Formula  Space group  Case  Theory  Remark  Result  measured
Ti2WNi  Fm-3m, #225  -  HSE  -  DOS near EF (about ±0.2 eV) 0.307 states/eV per atom; average electron speed at the Fermi level 3.914 10⁵ m/s; Voigt–Reuss–Hill shear modulus 88.77 GPa; VRH Young's modulus 230.1 GPa; elastic stiffness constant C11 326.0 GPa; elastic stiffness constant C12 118.8 GPa  -
Pd4SO3  I-42m, #121  -  GGA-PBEsol  -  bulk modulus K 158 GPa  -
ordered Ga0.5Al0.5N  P4/nmm, #129  -  GGA-PBEsol  -  V/N 8.9 Å³ per atom  -
chalcopyrite CdSiAs2  I-42d  +3% shear strain between [110] and [001]  r2SCAN+rVV10  -  calculated band gap 1.07 eV  unstrained CdSiAs2 (chalcopyrite, I-42d): band gap 1.55 eV (298 K, direct)
chalcopyrite CuBSe2  -  -  RS-DDH  -  calculated band gap 2.28 eV  -
RbBaSrO6Br  R3m  -  GGA-PBEsol  -  CBM effective mass 0.71 m_e  -
ordered Ti1.5Hf0.5AlC  P3m1, #156  -  WC  -  V/N 14.4 Å³ per atom  -
Ga3NAs2  Imm2, #44  -  r²SCAN  -  V/N 18.3 Å³ per atom  -
ordered Hf0.5Zr0.5SeTe  P2/m, #10  -  r2SCAN+D3(BJ)  without LO-TO splitting  highest Γ-point phonon frequency 222 1/cm  -
ordered PTeSe0.5S0.5  P-1, #2  -  GGA-PBEsol  -  mass per unit volume 4.786 g/cm3; mean NN distance 2.311 angstrom; cell length a 6.940 angstrom; length of lattice vector b 7.109 angstrom; c-axis length 7.238 angstrom; mean first-shell distance at the P site 2.727 angstrom  -
CuAg2C3N3S3  Cm, #8  -  GGA-PBEsol  -  ε(0) 5.8  -
Pb5SnS4Se2  P-3m1, #164  -  SevenNet-l3i5 (machine-learned potential)  -  elastic stiffness constant C44 35.34 GPa; polycrystalline Poisson's ratio ν (Hill average) 0.300; longitudinal sound velocity vl (polycrystalline) 3.368 km/s; transverse wave speed cT in a polycrystalline solid 1.800 km/s; Debye temperature derived from elastic moduli 197.8 K  -
K2Li4BiAs  Pmm2, #25  -  RS-DDH  -  calculated band gap 1.06 eV  -
MgHfIrRh  F-43m, #216  -  HSE  -  polycrystalline Poisson's ratio ν (Hill average) 0.289; longitudinal sound velocity vl (polycrystalline) 4.886 km/s; transverse wave speed cT in a polycrystalline solid 2.663 km/s; Debye temperature derived from elastic moduli 352.0 K  -
CaAgGaSe2S  P1  -  LDA  -  CBM effective mass 0.15 m_e  -
3R-MoSe2  -  -0.8% [0001] uniaxial strain  r2SCAN+D3(BJ)  -  mean transverse strain ε_trans 0.051 %  -
Ga4NAs2Sb  I-4, #82  -  BEEF-vdW  -  lowest optical-branch frequency at the BZ center (negative for an imaginary mode) 75.26 1/cm  -
Zr3TaN4  Pmm2, #25  -  r²SCAN  -  formation energy from the elements -1.72 eV atom⁻¹  -
MnNiSi4  P4/mmm  -  MACE-MPA-0 (machine-learned potential)  -  V/N 13.0 Å³ per atom  -
L12 ZnPt3  Pm-3m, #221  using the CoPt3 cell parameters  HSE  -  calculated band gap 0.00 eV  -
WNbMoAl  P4mm, #99  -  WC  -  DOS near EF (about ±0.2 eV) 0.891 states/eV per atom  -
TiAlC2  P-6m2, #187  -  r²SCAN  -  electron-phonon resistivity at 300 K 47.4 μΩ cm  -
RbScGeBr6  P312  -  r²SCAN  -  lowest optical-branch frequency at the BZ center (negative for an imaginary mode) 20.59 1/cm; mean clamped-ion dielectric constant 3.477; direction-averaged n(0) 1.865; birefringence Δn (ne − no) -0.280  -
BeSiP2  I-42d, #122  -  HSE  -  calculated band gap 1.89 eV  -